Computed values

When CoAg7 (Fmmm) is calculated with HSE06, the total magnetic moment per atom is 0.00 Bohr magnetons per atom.
When CoPd3 (P4/mmm) (-2% biaxial strain in the (001) plane) is calculated with LDA, the total magnetic moment per atom is 0.66 Bohr magnetons per atom. Measurements on unstrained CoPd3 (phase not stated) find a saturation moment per atom of 0.84 μB.
We ran LDA on RhCo7 (Fm-3m) (on the lattice of RhCu7) and found that its total magnetic moment per atom is 1.54 Bohr magnetons per atom.
We ran HSE06 on MnIr2Al (Fm-3m) (on the lattice of MnCo2Al) and found that its total magnetic moment per atom is 1.07 Bohr magnetons per atom.